Calculated properties

compound  space group  method  remark  E_f [eV/atom]
TaVC2  Pmmn  HSE06 hybrid DFT  doubtful: it includes the strain energy of another functional's geometry  -0.61
TiMoS3Se  No. 8  optB86b-vdW  doubtful: it includes the strain energy of another functional's geometry  -1.03
SrRhFeB2  I-4m2  SevenNet-l3i5 (machine-learned potential)  -  -0.30
BaSr3ZnAu  Pmm2  r2SCAN meta-GGA  -  -0.26
SrCaZn2Cl8  No. 82  DFT-LDA  doubtful: it includes the strain energy of another functional's geometry  -1.98
SrTa2O6  No. 123  SevenNet-l3i5 (machine-learned potential)  -  -3.00
RbAuSe2O8  No. 2  WC  doubtful: it includes the strain energy of another functional's geometry  -0.69
ScPdSn  P63mc  PET-MAD-S 1.6 (machine-learned potential)  -  -0.89